DFT results

The initial uptake of MoCl5 after the inhibitor aniline (100 Pa; a layer with a one-molecule gap in each cell wherever it stays) on OH-terminated Cu2O(100) (5.6 bridging groups per nm², a model for native Cu oxide) relative to OH-terminated amorphous SiO2 (4.1 groups per nm²) (precursor at 10 Pa) was studied in transition-state theory on r²SCAN+rVV10 (no better than guessing on published processes) (remark: this method missed its lab check on sticking probabilities; first steps on ideal surfaces, not a film's selectivity; one patch of a glass that a learned potential made; the slab has a lower form; this approach missed its lab check on selectivity; uptake on SiO2 may be too low; uptake on oxidised Cu is rough), where its log₁₀ of the uptake selectivity ratio, oxidized Cu over SiO2, at 250 °C equals 1.0, its log₁₀ of the uptake selectivity ratio, oxidized Cu over SiO2, at 400 °C equals 1.8 and its log₁₀ of the uptake selectivity ratio, oxidized Cu over SiO2, at 550 °C equals 2.1.
Within rev-vdW-DF2, solid Ga2(NEt2)2(tBu)2Cl2 (molecular crystal, space group P-1, 1 formula unit per primitive cell) (remark: this method missed its lab check on differences between like compounds; melting and decomposition are ignored; this method overstates metal-organics' vapor pressures, on average over tenfold; a very soft mode may overstate the entropy and pressure; this functional's sublimation energies depend on the pseudopotentials) is found to have a log10 of the vapor pressure in Pa at 25 °C of -6.3, a log10 of the vapor pressure in Pa at 150 °C of 0.6, a log10 of the vapor pressure in Pa at 200 °C of 2.4, a log10 of the vapor pressure in Pa at 250 °C of 3.8 and a T_sub at a vapor pressure of 1 Torr of 465 K.
the elementary step *HBr → *Br + *H on the N/Ti-terminated (100) surface of TiN was studied in harmonic transition-state theory on r²SCAN+rVV10//rev-vdW-DF2 (remark: the same calculation in rev-vdW-DF2 missed its lab check on barriers; no saddle was found on the path; a reactant or product has no intact minimum), where its log10 of the reverse rate coefficient in s⁻¹ per surface site at 300 °C, for unit coverages of the reacting species equals -0.2.
Within RPBE on rescaled r²SCAN geometries, the Mo_Cu–P_Cu defect pair in Cu (space group Fm-3m, cubic) (108-site supercell, 2.43 Å apart, on lattice sites 2.53 Å apart, sharing 4 host neighbours) (remark: the same calculation in r2SCAN missed its lab check on indium's pairs in Cu and Ag) is found to have a binding energy Eb (positive values indicate an attractive interaction) of 0.466 eV.
An O atom (bonded to 3 In and 1 Zn; 3.12 Å from the defect) at an O vacancy holding two H (charge +2; as one H on metal and a hydroxyl; the missing O was bonded to 3 In and 1 Zn; nearest metals In at 2.0 Å, In at 2.5 Å, In at 2.6 Å, Zn at 2.6 Å and In at 3.6 Å) in amorphous oxide with a metal composition of In:Ga:Zn = 5:1:3 was studied in r2SCAN (remark: such values missed their lab check; a learned potential made the glass), where its C_Q(¹⁷O) equals -1.33 MHz and its ηQ equals 0.70.
Within DD-r²SCAN, a Te atom occupying an O lattice site (TeO) in monoclinic HfO2 (space group P21/c, monoclinic) (on the O site with 3 Hf neighbours at a mean 2.08 Å, net spin 1 μB at charge +3 and 0 μB at charge +2, in a metastable form at charge +3) (remark: it has rearranged away from the named sites; one charge is never the lowest (negative U); the host also self-traps holes; such values missed their lab check) is found to have a vertical photoluminescence energy for hole capture at charge +2 of 1.31 eV and a vertical photoionisation energy for hole release from charge state +3 of 3.34 eV.
loss of one H atom from adsorbed CH2CCH to the surface, forming CHCCH* and H*, on Si-terminated TaSi2(10-12) was studied in RPBE//rev-vdW-DF2 (remark: the surface itself rearranges), where its energy barrier for the surface reaction from the adsorbed initial state equals 0.87 eV.
Within ωB97X-D3(BJ), gaseous CF3CHF (name: 1,2,2,2-tetrafluoroethyl radical) is found to have a minimum bond length d_min(C–F) of 1.326 Å, a longest C–F bond length of 1.350 Å, a R_C–C of 1.492 Å and a R_C–H of 1.083 Å.
Within r²SCAN-D4//ωB97X-D3(BJ), dissociative electron capture by gaseous NiF2 to give NiF⁻ and atomic fluorine (remark: not checked against measurements; a ground state's spin is unsure) is found to have a thermochemical reaction threshold ΔE(0 K) of 3.73 eV.
Within ωB97M-V//ωB97X-D3(BJ), the gas-phase ion-pair formation e⁻ + SbEt → Sb⁻ + C2H5⁺ + e⁻ (remark: not checked against measurements) is found to have a thermochemical reaction threshold ΔE(0 K) of 8.87 eV.
An ordered monolayer of the sulfonic acid C18H38O3S (R-SO3H → RSO3* + H*, R = octadecyl, H* on a surface anion) on pristine m-ZrO2(-111) (4.51 molecules per nm², 2 per cell) was studied in rev-vdW-DF2, where its gauche defect count of the molecular tails equals 0 per cell, its number of adsorbate–surface bonds averaged over the molecules equals 1.5 per molecule and its mean d(O_mol–Zr_surf) equals 2.21 Å.
Within rev-vdW-DF2 on r²SCAN+rVV10 geometries, the reaction Si-CH3 + H2 → Si-H + CH4 of one molecule with one Si-CH3 bond in low-k organosilicate glass (SiCOH) with a 1:1 CH3:Si ratio (Si22C22O33H66 supercell) (at one 1.85 Å bond picked as typical, with the attacked Si bonded to 3 O and 1 C, and the leaving C to 3 H and 1 Si at angles of 110°, 111° and 112° to the bond) (remark: not checked against measurements; the glass is a bond-switching model) is found to have a pre-reaction complex (PRC) formation energy from the free gas molecule and the empty glass host of 0.03 eV.
Within detailed balance with unit sticking on rev-vdW-DF2, SiCl3CH3 adsorbed on the W(110) surface (remark: this method missed its lab check on binding energies) is found to have a lg(k_des/s⁻¹) at T = 200 °C of 10.0, a lg(k_des/s⁻¹) at T = 300 °C of 11.0 and a lg(k_des/s⁻¹) at T = 400 °C of 11.7.
the aqueous conversion of [Zn(C2H7NO)(OH)(H2O)]⁺ (distorted tetrahedral, singlet, ligand bound by 1 alcohol OH and 1 amine N, protonated at coordinated alcohol O) to [Zn(C2H7NO)(OH)(H2O)2]⁺ (tetrahedral, singlet, ligand bound by 1 amine N, protonated at alcohol O) (balanced by liquid water; ligand, in any protonation state: ethanolamine) was studied in r²SCAN-D4/SMD//B3LYP-D4 with no outer waters (remark: not checked against measurements), where its ΔG⦵ at 25 °C equals 6.9 kJ mol⁻¹.
An O atom (bonded to 1 Ga and 2 Zn at 1.80 to 2.03 Å) in a-GaZnO (Ga:Zn = 1:1) (defect-free, quenched sample 2) was studied in r²SCAN with semicore states (remark: such values missed their lab check; a learned potential made the glass), where its C_Q(¹⁷O) equals 5.02 MHz.
the ionizing electron–SiH3SiH collision in the gas phase that yields the SiH cation, a neutral SiH3 fragment and 2 free electrons was studied in r²SCAN-D4//ωB97X-D3(BJ) (remark: not checked against measurements), where its thermochemical reaction threshold ΔE(0 K) equals 10.68 eV.
Within PBEsol + Boltzmann transport with a constant relaxation time, Pd5CdSe (space group P4/mmm, tetragonal) (r2SCAN structure) (remark: the same calculation in r2SCAN missed its lab check on Hall coefficients for a constant mean free path; a component's sign depends on the scattering that is assumed) is found to have a normal Hall coefficient at 295 K (low field along a, negative for n-type conduction) of 7.55 ×10⁻¹⁰ m³/C, an ordinary weak-field Hall coefficient at 295 K with the field along the c axis (negative for electron-like carriers) of 1.64 ×10⁻¹⁰ m³/C and a low-field ordinary Hall constant at 295 K, averaged over field directions (positive if hole-like) of 5.58 ×10⁻¹⁰ m³/C.
Within scalar-relativistic Hartree-Fock, an isolated system of one neutral boron atom and one neutral hafnium atom (lowest electronic state found, relative to the separate atoms) (remark: not checked against measurements; lacks spin-orbit coupling, which matters here) is found to have a pair interaction energy at an interatomic distance of 0.7 Å of 188.2 eV, a pair interaction energy at an interatomic distance of 0.8 Å of 112.4 eV, a pair interaction energy at an interatomic distance of 0.9 Å of 67.40 eV, a pair interaction energy at an interatomic distance of 1 Å of 40.92 eV, a pair interaction energy at an interatomic distance of 1.1 Å of 25.41 eV and a pair interaction energy at an interatomic distance of 1.2 Å of 16.24 eV.
Within rev-vdW-DF2//r²SCAN+rVV10, the reaction MoCl5 → MoCl4* + Cl* (dissociative adsorption) on clean Au(111) (1.16 nm² cell) (remark: not checked against measurements) is found to have a binding energy before reaction (negative if bound) of -1.08 eV, a ΔE_rxn from the separated reactants to the product of -0.77 eV and a reaction energy relative to the separated reactants, product at the best site found of -0.82 eV.
the gas-phase reaction Mo(NtBu)2(StBu)2 + SiH4 → Mo(NtBu)2H(StBu) + SiH3(StBu) was studied in transition-state theory on ωB97M(2)//PBE0-D3(BJ) (remark: not checked against measurements), where its log10(k_obs/s⁻¹) under pseudo-first-order conditions, 100 Pa co-reactant, 200 °C equals -8.4, its log10(k_obs/s⁻¹) under pseudo-first-order conditions, 100 Pa co-reactant, 300 °C equals -6.6 and its log10(k_obs/s⁻¹) under pseudo-first-order conditions, 100 Pa co-reactant, 400 °C equals -5.2.
Within r2SCAN, an O atom (bonded to 4 In; 3.71 Å from the defect) at interstitial H (charge +1; as a hydroxyl; nearest metals In at 2.6 Å, Zn at 2.7 Å, In at 2.8 Å, Ga at 3.0 Å and In at 3.1 Å) in amorphous InGaZnO4 of low density (5.53 g/cm³) (remark: such values missed their lab check; a learned potential made the glass) is found to have a C_Q(¹⁷O) of 1.61 MHz and a ηQ of 0.71.
An O atom (bonded to 3 In; 3.20 Å from the defect) at interstitial H (charge -1; as a hydroxyl; nearest metals Zn at 2.5 Å, Zn at 2.6 Å, In at 2.6 Å, In at 2.6 Å and In at 2.8 Å) in a-InZnO (In:Zn = 2:1) was studied in LAK on r²SCAN geometries (remark: such values missed their lab check; a learned potential made the glass; it may ionize in a larger cell; metals trap two of the electrons, and in HSE06 such forms are almost never as stable as charge +1; includes a lasting rearrangement of the glass), where its C_Q(¹⁷O) equals 4.15 MHz.
Within B2GP-PLYP-D3(BJ)//ωB97X-D3(BJ), the gas-phase EI fragmentation pathway CoF2Cl + e⁻ → CoFCl + F⁺ + 2e⁻ (remark: not checked against measurements) is found to have a thermochemical reaction threshold ΔE(0 K) of 20.13 eV.
Within LAK on r²SCAN geometries, an O vacancy (charge +1; the missing O was bonded to 2 In and 1 Ga; nearest metals Ga at 1.9 Å, In at 2.1 Å, In at 2.7 Å, Ga at 3.5 Å and Ga at 3.5 Å) in a-InGaO (In:Ga = 1:2) (remark: not checked against measurements; a learned potential made the glass; this form is never the stable one in HSE06) is found to have an rms EPR linewidth ΔB_rms (whole pattern, In, Ga and H hyperfine structure) of 149.1 mT, a standard deviation of the full EPR spectrum due to In, Ga and H hyperfine splittings excluding the largest-contributing nucleus of 50.8 mT and a participation ratio (PR) of the spin density as a fraction of a roughly 180-atom cell of 0.046.
loss of one H atom from adsorbed C2H4 to the surface, forming CH2CH* and H*, on Si-terminated Mo3Si(110) was studied in rev-vdW-DF2, where its C–H distance in the transition state, breaking bond equals 1.43 Å, its TS imaginary mode frequency with a frozen slab (absolute value) equals 752 cm-1, its Bader charge on the adsorbate in the transition state (net) equals -1.00 e and its ΔZPE‡ (forward) equals -0.13 eV.
Sc2Ni2In (space group P4/mbm) (r2SCAN structure) was studied in PBEsol + Boltzmann transport with a constant mean free path (remark: the same calculation in r2SCAN missed its lab check; so anisotropic that a polycrystal's value can lie far from the mean), where its normal Hall coefficient at 295 K (low field along a, negative for n-type conduction) equals 0.389 ×10⁻¹⁰ m³/C, its ordinary weak-field Hall coefficient at 295 K with the field along the c axis (negative for electron-like carriers) equals -6.26 ×10⁻¹⁰ m³/C and its low-field ordinary Hall constant at 295 K, averaged over field directions (positive if hole-like) equals -1.83 ×10⁻¹⁰ m³/C.
Y on Al's site in alpha-Al2O3 (space group R-3c) (in its lowest form at each charge) was studied in DD-r²SCAN (remark: not checked against measurements), where its transition level ε(+1/0) measured from the VBM equals 1.38 eV, its pressure derivative of the (+1/0) level position above the valence-band maximum equals -9 meV/GPa and its pressure dependence of the (+1/0) level depth below EC, d(EC − ET)/dP equals 59 meV/GPa.
Within PBE0-D3(BJ)//ωB97X-D3(BJ), the gas-phase abstraction Pt(CH3)3Cp + OH → Pt(CH2)(CH3)2Cp + H2O (remark: the same calculation in ωB97M-V missed its lab check on transition metals' reaction enthalpies) is found to have a ΔH of reaction at 298 K of -75.4 kJ mol⁻¹.
Within PBEsol, a substitutional Ga atom (GaGe) in α-Ge (charge -1) (remark: the host's gap nearly or wholly closes in this functional) is found to have a diagonal element of the isotropic on-site force-constant matrix of Ga of 9.7 eV/Å².
Within a collision-limit estimate on r²SCAN-D4//PBE0-D3(BJ), the gas-phase reaction BiF → Bi + F (remark: not checked against measurements; spin-orbit coupling is treated only roughly) is found to have an upper-bound log10 k(p→∞) at 200 °C, with k in s⁻¹ of -27.0, an upper-bound log10 k(p→∞) at 300 °C, with k in s⁻¹ of -19.6 and an upper-bound log10 k(p→∞) at 400 °C, with k in s⁻¹ of -14.4.
Within r²SCAN on HSE06 geometries, an Al atom occupying a Si lattice site (AlSi) in sinoite (Si2N2O) (charge 0, spin 1/2, about C1 symmetry, nucleus: O with 2 Si at 1.61 to 1.64 Å, 2.64 Å from the atom with the most spin) (remark: in a test radical the isotropic part was over 25% off the all-electron value) is found to have a ¹⁷O isotropic hyperfine coupling constant of -11.0 MHz and a ¹⁷O anisotropic hfi parameter (A∥ − a)/2 of -5.22 MHz.
Within r2SCAN, an In atom (bonded to 5 O and 1 H; to 6 O without the defect; 1.84 Å from the defect) at interstitial H (charge -1; as H on metal; nearest metals Zn at 1.7 Å, In at 1.8 Å, In at 2.7 Å, Zn at 3.3 Å and In at 3.4 Å) in amorphous In-Ga-Zn oxide (In:Ga:Zn = 1:3:6) (remark: such values missed their lab check, which had only other elements; a learned potential made the glass; usually not the lowest form at this charge; the sign means little, as η is near 1) is found to have a nuclear quadrupole interaction constant C_Q(¹¹⁵In) of 264 MHz and a ηQ of 0.94.